Al₄Ga₂O₉ (C2/m, #12) by r2SCAN meta-GGA -> density 4.48 g/cm³, energy above competing phases 10 meV/atom, cohesive energy 5.93 eV/atom